First-principles data

A surface Hf atom (bonded to 5 F and 2 O, and to N of the adsorbate; 1.0 Å below the adsorbate-free surface's top heavy atom) beside intact adsorbed Hf(NMe2)4 on fluorinated m-HfO2(-111) slab with 18.3 F atoms per nm² of surface (θ = 0.76 nm⁻²) was studied in r2SCAN+rVV10 (remark: the surface is metastable, as it has a lower form; a bond of the surface opens), where its shortest bond length Hf-F equals 2.02 Å, its longest bond length Hf-F equals 2.24 Å, its shortest bond length Hf-O equals 2.12 Å, its longest bond length Hf-O equals 2.73 Å and its bond length Hf-N (to the adsorbate) equals 2.16 Å.